Calculated properties

Compound; Space group; System; Theory; Remark; Result
hydroxylated α-Al2O3(0001) surface with 15.3 bridging OH groups per nm²; -; "surface O atom (bonded to H and 2 Al, and to Hf of the adsorbate; donating 2 H bonds to O; level with the adsorbate-free surface's top heavy atom; one of 2 alike) beside the adsorbed product of the step O-H* + Hf(NEtMe)4 → O-Hf(NEtMe)3* + HNEtMe, coverage 0.73 per nm²"; HSE06 ΔSCF on r2SCAN+rVV10 geometries; "its lab check passed, but had no case like this; the product may have lower forms"; "O 1s binding energy (referenced to the vacuum level of the adsorbate-free surface, calibrated to one measured line) 535.65 eV; O 1s chemical shift referenced to the substrate's own O 1s line 1.50 eV"
α-In2Se3-type monolayer Al2S2Se (S-Al-S-Al-Se, bottom to top); -; relaxed from a polar start, fourfold metal below and sixfold above; r2SCAN; not checked against measurements; "valence band edge referenced to the upper vacuum level -6.640 eV; energy of the conduction band bottom with the top-side vacuum level set to zero -5.083 eV"
reaction Mo(N(CH3)2)2* → Mo(CH3NCH2)(N(CH3)2)* + H* on Mo/Si-terminated tetragonal MoSi2(110); -; -; harmonic transition-state theory on RPBE//rev-vdW-DF2; the barrier may be too low, as DFT didn't follow the whole path; "log10 k_fwd (s⁻¹) at 200 °C 5.9; log10 k_fwd (s⁻¹) at 300 °C 7.1; log10 k_fwd (s⁻¹) at 400 °C 7.9; log10 of the reverse rate constant in s⁻¹ at 300 °C, per site at unit coverages 7.2"
gaseous NbCl4(NHtBu); -; name: (tert-butylamido)tetrachloroniobium; ωB97X-D3(BJ); -; "shortest Nb–Cl bond length (central atom to ligand) 2.293 Å; maximum centre-to-ligand Nb–Cl distance 2.335 Å; R_Nb–N 1.883 Å; smallest angle between two Nb–Cl bonds at the same Nb atom 87 deg; maximum Cl–Nb–Cl valence angle 168 deg; minimum Cl-Nb-N angle 96 deg"
sixfold-coordinated site on GaF3(01-12); -; reaction Ga* + TMEDA(g) → Ga(TMEDA)* (TMEDA = tetramethylethylenediamine) at a top Ga atom (originally bonded to 6 F), 2.01 nm² cell; RPBE//r2SCAN+rVV10; not checked against measurements; reaction energy ΔE for taking up the ligand -0.46 eV
RhAl (CsCl prototype), Σ3 (112)[1-10] symmetric tilt grain boundary, Zr on Al site; -; most stable site, one solute atom per 0.87 nm²; r2SCAN; -; "nearest Rh neighbor distance of the Zr solute 2.62 Å; nearest Al neighbor distance of the Zr solute 3.07 Å; atoms-in-molecules (AIM) charge of the Zr solute atom 1.71 e; Voronoi cell volume of the Zr solute 14.9 Å^3"
amorphous In-Ga-Zn-O (In:Ga:Zn = 1:4:1); -; "O atom (bonded to 1 In and 2 Ga; 3.20 Å from the defect) at interstitial H (charge -1; as a hydroxyl; nearest metals Ga at 2.4 Å, In at 2.4 Å, Ga at 2.5 Å, Zn at 2.6 Å and Ga at 2.7 Å)"; r2SCAN; "such values missed their lab check; a learned potential made the glass; metals trap two of the electrons, and in HSE06 such forms are almost never as stable as charge +1"; "¹⁷O NMR quadrupolar coupling parameter C_Q 6.39 MHz; quadrupole asymmetry parameter η 0.78"
C on Si's site near the interface of SiO2 on the polar faces of 4H-SiC; -; 2.1 Å into the amorphous SiO2 from interface 1, the Si face, (0001), of 4H-SiC against SiO2, at a site bonded to 4 O; HISS; "one site in one model; shallow levels aren't counted; includes a wider rearrangement of the stack"; most stable charge state from the VBM to the CBM of 4H-SiC 0.00 e
elementary step CH3CH2OH* + Br* ⟶ CH3CH2O* + HBr* on Br-precovered Mo(110) at 5.3 Br per nm²; -; 1.12 nm² cell; harmonic transition-state theory on optB88-vdW//rev-vdW-DF2; "the same calculation in rev-vdW-DF2 missed its lab check on clean surfaces' barriers; the layer rearranges into a higher form than its reference, and a lower one may exist"; "log10 of the forward rate coefficient in s⁻¹ per surface site at 200 °C, for unit coverages of the reactants 1.9; log10 of the forward rate coefficient in s⁻¹ per surface site at 300 °C, for unit coverages of the reactants 3.6; log10 of the forward rate coefficient in s⁻¹ per surface site at 400 °C, for unit coverages of the reactants 4.9; log10 of the reverse rate constant in s⁻¹ at 300 °C, per site at unit coverages 10.3"
amorphous Ga-Zn oxide (Ga:Zn = 5:1); -; Zn atom (bonded to 5 O at 1.99 to 2.09 Å), defect-free, quenched sample 6; LAK on r2SCAN geometries; "such values missed their lab check; a learned potential made the glass"; ⁶⁷Zn quadrupole coupling C_Q (eQV_zz/h) 17.3 MHz
disilicon dinitride oxide; Cmc21; N_O–N_O pair, in its lowest form at each charge; DD-r2SCAN; "the supercell may bias an open shell's anisotropy; not checked against measurements"; "biaxial strain coefficient of the formation energy ((001) plane, tensile strain positive) in charge state +1, Fermi energy at the valence-band maximum -133 meV/%; strain coefficient of the formation energy for uniaxial stress along [100], tension positive, charge state q = +1, EF = VBM 26 meV/%"
a shorted capacitor of polar (Pca21) HfO2 (001) between V-ended VN(111) electrodes; -; 8 cation planes thick, rock-salt VN strained to fit the film, abrupt single-domain model, polarization counted from cubic fluorite; PBEsol with a finer k-mesh on r2SCAN+rVV10 geometries; "the same calculation in r2SCAN+rVV10 missed its lab check; includes any change in the interface's bonding"; Φn(P away from electrode) − Φn(P toward electrode) -0.49 eV
W(110) (clean surface); -; "C atom (bonded to H, 2 C and Ru; one of 5 alike) of intact adsorbed RuCpEt(CO)2, coverage 0.88 per nm²"; r2SCAN ΔSCF on r2SCAN+rVV10 geometries; not checked against measurements; initial-state part of the C 1s shift (relative to C bonded to H, 2 C and Ru in gaseous RuCpEt(CO)2, after adding the adsorbate-free surface's work function) 1.04 eV
gas-phase dissociative ionization e⁻ + Pt(CO)3(PMe3) → Pt(CO)2(PMe3) + CO⁺ + 2 e⁻; -; -; PBE0-D3(BJ)//ωB97X-D3(BJ); not checked against measurements; 0 K thermochemical threshold energy 14.88 eV
Si2H6* dissociating to SiH3SiH2* + H* on Co/Si-terminated CoSi(100) at 2.6 acac/nm²; -; 1.56 nm² cell, acac: acetylacetonate; rev-vdW-DF2; "this method missed its lab check on clean surfaces' barriers; the clean surface's cell may differ in width"; coverage-induced shift of the transition-state energy from its clean-surface value, both relative to the gas phase 1.69 eV
amorphous In-Ga-Zn-O (In:Ga:Zn = 10:1:1); -; "Ga atom (with a share of the trapped electrons; neighbours O at 1.85, 1.87 and 1.96 Å; nearest metal In at 2.70 Å; 1.87 Å from the defect) at an O vacancy holding one H (charge -1; as H on metal; the missing O was bonded to 3 In and 1 Ga; nearest metals In at 1.8 Å, Ga at 1.9 Å, In at 2.4 Å, In at 2.8 Å and In at 3.4 Å)"; r2SCAN; "a learned potential made the glass; it may ionize in a larger cell; metals trap two of the electrons, and in HSE06 such forms are almost never as stable as charge +1"; increase in s-electron count within the atomic sphere relative to the same atom without the defect 0.09
isolated GaN(10-10) slab of 6 cation planes built from the P6_3mc wurtzite phase; -; 2×1 cell, bare, doped with 1 Y for Ga per 33 Å² cell, dopants in the middle layers; r2SCAN+rVV10; not checked against measurements; "mean effective coordination number (ECoN) of Y 4.0; mean Y–ligand bond length 2.205 Å; average q_Bader(Y) 2.00 e; mean change of the bond vectors well away from the dopants 0.02 Å"
amorphous gallium zinc oxide with an atomic Ga:Zn ratio of 2:1; -; "O atom (bonded to 2 Ga and 2 Zn; 2.74 Å from the defect) at an O vacancy holding one H (charge -1; as H on metal; the missing O was bonded to 3 Ga; nearest metals Ga at 1.5 Å, Ga at 1.7 Å, Ga at 2.1 Å, Zn at 3.6 Å and Ga at 3.6 Å)"; r2SCAN; "such values missed their lab check; a learned potential made the glass; metals trap two of the electrons"; "¹⁷O NMR quadrupolar coupling parameter C_Q 2.98 MHz; quadrupole asymmetry parameter η 0.56"
gallium(III) arsenide; -; N_As–Te_As pair, charge +1, Cs symmetry; r2SCAN; -; "mean bond length d_N–Ga from the defect N to its 4 nearest Ga atoms (64-atom host supercell, 1×1×1 k-mesh) 2.075 Å; total spin magnetic moment 0 μ_B"
clean β-Ga2O3(010) slab; -; "band of the symmetric Mo-O stretch of O bonded to Ga and Mo (mixed with the Ga-O stretch of O bonded to Ga and Mo; one mode per cell) at the reacting site after the step MoO2Cl2 → MoO2Cl* + Cl*, 1.4 nm² cell"; r2SCAN+rVV10; "not checked against measurements; other bonds also changed, which the equation doesn't show; the product may have lower forms"; surface-normal component of the infrared intensity per cell 51 km/mol
the gas-phase dissociation Mn(CF3)(CO)5⁺ → Mn(CF3)(CO)4 + CO⁺; -; -; ωB97M-V//ωB97X-D3(BJ); "not checked against measurements; far from the other functionals; the double hybrid and the other functionals disagree"; 0 K dissociation energy 7.12 eV
initially clean Cu(111) surface with F at a coverage of 6.1 × 10¹⁴ cm⁻²; -; recoil ejection of CuF from the surface, kick along the outward normal to the group CuF as a whole with ligands that it shared with its neighbours, which has 9 Cu-Cu and 2 F-Cu bonds to the surface and whose Cu lies 1.44 Å below the highest atom, 0.66 nm² cell at 0 K, one trajectory after a recoil of 5.356 eV; r2SCAN molecular dynamics; may be off, as the trajectory didn't conserve energy well; "atomic-sphere magnetic moment of the CuF group at t = 145.53 fs 0.00 μ_B; atomic-sphere magnetic moment of the CuF group at t = 181.49 fs 0.00 μ_B; atomic-sphere magnetic moment of the CuF group at t = 217.45 fs 0.00 μ_B"
zirconium disilicide; Cmcm; Fe_Si defect, the lowest of the inequivalent sites, rich limits set by the pure elements or spontaneous vacancies, ignoring other compounds; r2SCAN; not checked against measurements; "solution energy of Fe under Zr-rich conditions, relative to bulk Fe 0.11 eV; solution energy of Fe under Si-rich conditions, relative to bulk Fe 0.90 eV"
Ge diffusion in the fcc Rh matrix, away from grain boundaries; -; -; RPBE; the same calculation in r2SCAN missed its lab check; activation energy of diffusion, Ea, with any defect formation energy included 2.86 eV